Computed values

We ran PBEsol on the band of the twist of CH2 bonded to C and Si (mixed with the rock of CH3 bonded to C; the higher in wavenumber of 2 such; one mode per cell) at the reacting site after the step Si-H* + Si(nPr)(OMe)3 → Si-Si(nPr)(OMe)2* + MeOH on Si(100)-(2×1):H with one H bonded to each Si of every dimer (cell area 1.2 nm²) (remark: not checked against measurements; the product may have lower forms; rough, from few k-points) and found that its infrared intensity (per cell, summed over both in-plane directions) is 1.7 km/mol.

When the band of the bend of OH bonded to Si (the highest in wavenumber of 3 such; one mode per cell) at the reacting site before the step Hf-O-H* + HfCl4 → Hf-O-HfCl3* + HCl (earlier: HfCl4 binds at O-H and loses Cl as HCl, then H2O replaces the grafted group's Cl with OH, releasing HCl (three times)) on α-cristobalite SiO₂(101) surface with 4.9 single silanol groups per nm² (cell area 1.6 nm²) is calculated with rev-vdW-DF2 (remark: not checked against measurements), the infrared intensity (per cell, field normal to the surface) is 32 km/mol.

We ran r2SCAN+rVV10 on the band of the antisymmetric deformation of CH3 bonded to N (4 modes per cell) at the reacting site after the step N-H* + SiMe2(NMe2)2 → N-SiMe2(NMe2)* + HNMe2 on β-Si₃N₄(0001) functionalized with NH₂ at 6.0/nm² and NH at 6.0/nm² (cell area 1.5 nm²) (remark: not checked against measurements; the product may have lower forms) and found that its infrared intensity (per cell, field normal to the surface) is 19 km/mol.

We ran rev-vdW-DF2 on the band of the Al-F stretch of F bonded to Al (the higher in wavenumber of 2 such; one mode per cell) on a-Al₂O₃ (7.2 F/nm²) (cell area 1.1 nm²) (remark: not checked against measurements; one small patch, and a learned potential made the glass) and found that its infrared intensity (per cell, field normal to the surface) is 22 km/mol.